{"compound": "Ta2Te3O14", "space_group": "P21/c", "method": "r2SCAN", "shear modulus [GPa]": 101, "elastic modulus [GPa]": 237}
{"compound": "BiAs3O6", "space_group": "P4332, no. 212", "method": "r2SCAN+rVV10", "shear modulus [GPa]": 14, "elastic modulus [GPa]": 35}